DFT results

With rev-vdW-DF2, we obtain for the SiF3/HfSi(210) adsorption system (Si-terminated surface, crystal axes chosen so that b < c < a) a nearest-neighbour F_ads–Hf_surf distance of 2.35 Å, a nearest-neighbour Si_ads–Hf_surf distance of 2.62 Å and a longest F-Si bond length in the adsorbate of 1.74 Å.